First-principles data

SrSnV2O8 in No. 15, nitrogen replacing oxygen (N(O)), on the 8f position with (x, y, z) = (0.23, 0.23, 0.21) by r2SCAN with HSE06 band edges (remark: further charges may be stable) -> emission width at 300 K (electron capture at charge 0) 0.66 eV
KNbS4 in C2/c, neutral K vacancy, K-rich by r2SCAN+rVV10 -> unrelaxed formation energy 4.03 eV, change of net moment 0.8 μB
rock-salt LiCl, lithium vacancy migration, q=-1 by HSE -> migration barrier (one hop, over the shortest distance, 3.61 Å) 0.38 eV
BiMnGeO5 in No. 15, (100)-oriented surface, top layer O, then O and BiMnGeO, from the bulk band edges by r2SCAN+U -> electron affinity 4.72 eV
La8CoRuRh2 in No. 10, (10-1)-oriented surface, top layer 2 La, then 2 La and CoRuRh2 by r²SCAN -> surface energy 0.66 J/m²
sphalerite ZnSe, hydrogen–vacancy complex (H(i)–V(Zn)) by r²SCAN (remark: the host may rearrange around v_Zn–H_i(+1)) -> binding energy (positive if they attract) (v_Zn(0) + H_i(+1) → v_Zn–H_i(+1)) 0.84 eV
Ni4Au2Si7 in C2/m, (001) surface, ending in half a plane of Si over Au by r²SCAN -> tensile surface stress averaged over directions 0.5 N/m
Mg5Zn in P4/mmm, (100) surface, ending in Mg (out of 3 Mg) over Mg2Zn by r²SCAN -> work function 3.77 eV
AlB2-type YSi2, dilute boron replacing silicon (B(Si)) by r²SCAN -> heat of solution at saturation 0.48 eV, change of volume -10.1 Å³ per solute atom, strongest binding with a neighbouring vacancy -0.70 eV
Rb2TbYO4 in No. 164, yttrium-on-terbium antisite (Y(Tb)), Δμ at the growth limit of lowest defect ΔH_f by r2SCAN with HSE06 band edges -> formation energy with Fermi level in mid gap -0.04 eV
Mg6NiO8 in No. 225, (100)-oriented surface, top layer O, then Mg4O2 and, on the other side, top layer Mg2NiO4, then O by r2SCAN+U -> mean surface energy 1.18 J/m², filled surface states above valence top 0.25 eV, empty surface states below conduction bottom 0.38 eV, mean tensile surface stress averaged over directions 2.4 N/m
Er(OH)3 in No. 176, (11-20)-oriented surface, top layer 2 H, then O and O, from the bulk band edges by HSE (remark: 4f levels left out) -> ionization potential 6.55 eV
beta-Si3N4 in No. 176, oxygen–oxygen complex (O(i)–O(N)) by HSE (remark: the host may rearrange around O_i(-2)) -> binding energy (positive if they attract) (Fermi level at mid-gap) 3.35 eV
trirutile FeTa2O6 by r2SCAN+U -> energy above hull 0.0 meV/atom, density 8.15 g/cm³, formation energy with spin-orbit coupling -2.864 eV/atom [measured: density = 7.9 g/cm³ (tapiolite, 298 K)]
Sb4(P2Se6)3 in No. 14, (10-4)-oriented surface, top layer Se, then Se and Se, from the bulk band edges by r2SCAN+rVV10 -> ionization potential 5.91 eV
zinc-blende InP, migration of the Zr(In)–V(In) pair, q=-2 by r²SCAN -> migration barrier (in all three dimensions) 1.63 eV, top of the highest hop in which the guest moves 0.80 eV
La2SiO4Se in No. 57, interstitial hydrogen (H(i)) by r2SCAN with HSE06 band edges (remark: further charges may be stable) -> transition level above valence band (+1/-1) 1.85 eV, transition level below conduction band (+1/-1) 1.90 eV
olivine-type Mg2SiSe4, silicon-on-selenium antisite (Si(Se)), on the 8d position, fractional coordinates 0.17, 0.52, 0.25 by r2SCAN with HSE06 band edges (remark: further charges may be stable) -> unpaired electrons (charge +4) 0.00, unpaired electrons (charge +2) 0.00, unpaired electrons (charge +1) 1, unpaired electrons (charge 0) 0.00, unpaired electrons (charge -1) 1, unpaired electrons (charge -2) 0.00
Mo3SeCl7 in No. 156 by r2SCAN+U+rVV10 -> volume 24.6 Å³ per atom
β-Ga2O3, hydrogen–zinc complex (H(i)–Zn(Ga)) by HSE -> binding energy (positive if they attract) (Zn_Ga(0) + H_i(+1) → Zn_Ga–H_i(+1)) 0.43 eV, binding energy (positive if they attract) (Zn_Ga(-1) + H_i(+1) → Zn_Ga–H_i(0)) 0.74 eV
hexagonal YGaO3 in No. 185 by r²SCAN -> volume 12.3 Å³ per atom
wurtzite GaN, gallium–manganese complex (Ga(i)–Mn(Ga)) by HSE (remark: Mn_Ga–Ga_i(+2) has rearranged away from the named sites; shallow levels aren't counted) -> highest stable charge 2 e
Cs2MnVS4 in Fddd by r2SCAN+rVV10 -> calculated band gap 0.47 eV
InGaS3 in No. 36, magnesium replacing gallium (Mg(Ga)), Δμ at the growth limit of lowest defect ΔH_f by r2SCAN+rVV10 with HSE06 band edges (remark: further charges may be stable) -> formation energy with Fermi level in mid gap 0.93 eV
Bi2O2(SO4) in C2/c, Pb on Bi's site, in the growth that favours it most by r2SCAN with HSE06 band edges -> formation energy with Fermi level at valence band top (charge +1) 0.16 eV, formation energy with Fermi level at valence band top (charge -1) 2.07 eV
Ca2SbF in No. 64, (001)-oriented surface, top layer a half layer of Ca, then F by r2SCAN+rVV10 -> surface energy 0.97 J/m²
C8H10Cl2MnN4O2 in No. 15, (110)-oriented surface, top layer Cl, then a half layer of H and H, from the bulk band edges by HSE -> electron affinity 3.75 eV
Ba3Zn4Ge4 in No. 71, (114)-oriented surface, top layer Ge, then Ge and BaZn by r²SCAN -> work function 3.20 eV
cubic HfO2 by r²SCAN -> energy above hull 81 meV/atom, cohesive energy 7.74 eV/atom, density 10.8 g/cm³, formation energy with spin-orbit coupling -3.714 eV/atom [measured: density = 10.43 g/cm³ (cubic); HfO2 (monoclinic, P21/c): cohesive energy = 7.6959 eV per atom (0 K); HfO2 (phase not stated): formation enthalpy = -1113.7 kJ/mol]
K3HSe2O8 in No. 15, (20-1)-oriented surface, top layer a half layer of H, then O by r²SCAN -> outer atoms move out from slab middle (H) -0.48 Å
kotoite-type Ni3(BO3)2, (001)-oriented surface, top layer Ni, then 2 O, from the bulk band edges by HSE -> ionization potential 6.77 eV
SnC2O4 in No. 15, (11-1)-oriented surface, top layer SnO, then O, from the bulk band edges by r2SCAN+rVV10 -> electron affinity 3.31 eV